Computed values

- YMn3Al4O12 (Im-3): hybrid DFT (HSE06) (remark: not the ground state) theoretical band gap 4.4 eV